{"formula": "rhombohedral ordered SnSe0.5S1.5", "sg": "R-3m", "xc": "DFT-PBEsol", "ΔHf [eV per atom]": -0.4}